Sn_(Ge,Si) at the CoSi$_{2}$(001)/Si$_{0.5}$Ge$_{0.5}$(001) interface, 1.62×10¹⁴ per cm²; r2SCAN (remark: the contact is strongly strained; an idealized interface; this method failed its lab check); interface segregation energy with respect to a bulk-like site in Si$_{0.5}$Ge$_{0.5}$: -0.04 eV; interface segregation energy with respect to a bulk-like site in CoSi$_{2}$: -0.95 eV; partition energy in CoSi$_{2}$ relative to Si$_{0.5}$Ge$_{0.5}$: 0.91 eV
Mg-on-Al or Mg-on-Ga substitutional defect at the interface of Al$_{0.25}$Ga$_{0.75}$N on (0001) GaN, 2.85×10¹⁴ per cm²; HSE06; interface segregation energy with respect to a bulk-like site in GaN: 0.00 eV; interface segregation energy with respect to a bulk-like site in Al$_{0.25}$Ga$_{0.75}$N: -0.05 eV; partition energy in Al$_{0.25}$Ga$_{0.75}$N relative to GaN: 0.04 eV
Pt substituting for Pd at the Pd(001)/GaAs(001) interface, 1.56×10¹⁴ per cm²; HSE06 (remark: this method puts another site lower; an idealized interface; the same calculation in r2SCAN failed its lab check on Si and Ge); ΔE$_{seg}$ (bulk Pd → interface): 0.13 eV
S in place of As at the interface of Ag(110) on GaAs(110), 0.73×10¹⁴ per cm²; r2SCAN (remark: the reference site may not be converged; an idealized interface; this method failed its lab check on Si and Ge); interface segregation energy with respect to a bulk-like site in GaAs: -0.82 eV